Computed values

Cr3Te4 (space group C2/m); r2SCAN+rVV10; volume: 24.6 Å3/atom
Zn0.25Ti0.75NiSb (space group No. 216), substitutionally disordered alloy; DFT (r2SCAN); volume: 17.2 Å3/atom
RhIrBr6 (space group C2); r2SCAN+rVV10; volume: 26.0 Å3/atom
ordered In0.5Ga0.5Bi (space group No. 12); r2SCAN+rVV10; volume: 27.8 Å3/atom
ordered Hf0.5Zr0.5Bi2 (space group No. 10); r2SCAN+rVV10; volume: 28.6 Å3/atom
CdTe0.371S0.629 (space group F-43m), random alloy; r2SCAN+rVV10; volume: 28.2 Å3/atom
GaNH2 (space group P3m1); r2SCAN+rVV10; volume: 10.2 Å3/atom
W0.361Mo0.639Se2 (space group No. 194), substitutionally disordered alloy; r2SCAN+rVV10; volume: 20.7 Å3/atom
Pt0.5Pd1.5Al3 (space group P-3m1), random alloy; DFT (r2SCAN); volume: 15.9 Å3/atom
Mg1.75Ni0.25V2O7 (space group No. 14), substitutionally disordered alloy; r2SCAN+U; volume: 11.7 Å3/atom
AgHg2InSe4 (space group No. 121); r2SCAN+rVV10; volume: 28.3 Å3/atom
hexagonal SrNiO3 (space group No. 194); DFT (r2SCAN); volume: 11.9 Å3/atom
ordered Ta1.5Nb0.5Se (space group No. 99); r2SCAN+rVV10; volume: 18.9 Å3/atom
ZrV2O6 (space group No. 8); r2SCAN+U; volume: 11.3 Å3/atom
Sr0.756Pb0.244Se (space group No. 225), substitutionally disordered alloy; r2SCAN+rVV10; volume: 30.1 Å3/atom
RhPBr2 (space group No. 156); r2SCAN+rVV10; volume: 21.9 Å3/atom